First-principles data

crystal, method, remark, n-type Schottky barrier height [eV], p-type Schottky barrier height [eV]
TiRe (100) (Pm-3m) deposited on Ba2OTe (001) (P4/nmm), r2SCAN+rVV10 with HSE06 band edges, this method failed a lab check: a barrier's change between two metals on one substrate, 0.313, 2.10
"Pm-3m FeRh(100) on Fm-3m MgO(100), fit 2", r2SCAN+rVV10 with HSE06 band edges, this method failed a lab check: a barrier's change between two metals on one substrate, 3.17, 3.52